With DFT (r2SCAN), we obtain for Fe8Hf2TaZr in P3m1, trigonal a formation energy per atom of -0.18 eV atom⁻¹.
Calculations on F3Sn in P-1, triclinic with r2SCAN+rVV10 yield a formation energy per atom of -2.60 eV atom⁻¹.
Calculations on TeSeO in P1 with r2SCAN+rVV10 yield a formation energy per atom of -0.53 eV atom⁻¹.
With DFT (r2SCAN), we obtain for YTi4N5 in C2/m a formation energy per atom of -1.85 eV atom⁻¹.
With DFT (r2SCAN), we obtain for GaPt3Ru3 in P4/nmm, tetragonal a formation energy per atom of -0.13 eV atom⁻¹.
With r2SCAN+U, we obtain for FeLaO6VY in P2_1, monoclinic a formation energy per atom of -3.05 eV atom⁻¹.
Calculations on CoGe2Mn in Pmmm, orthorhombic with DFT (r2SCAN) yield a formation energy per atom of -0.08 eV atom⁻¹.
With DFT (r2SCAN), we obtain for CoIn2Ir3Ni in P6_3/mmc, hexagonal a formation energy per atom of 0.10 eV atom⁻¹.
With r2SCAN+rVV10, we obtain for AsHf in Fm-3m, cubic (no spin) a formation energy per atom of -1.08 eV atom⁻¹.
Calculations on LuMnSi in Pnma, orthorhombic with DFT (r2SCAN) yield a formation energy per atom of -0.66 eV atom⁻¹.
With r2SCAN+U, we obtain for FeMgMoO4 in Imma, orthorhombic a formation energy per atom of -2.18 eV atom⁻¹.
Calculations on Mo9Si in P-4m2, tetragonal with DFT (r2SCAN) yield a formation energy per atom of -0.04 eV atom⁻¹.